* Sr₃CaS₃O (space group P4/mmm, tetragonal): hybrid DFT (HSE06) (remark: doubtful: the cell and its end members may not have kept one structure) E_mix (ref. Sr₃CaO₄ and Sr₃CaS₄, both Pm3̄m) 176.0 meV/atom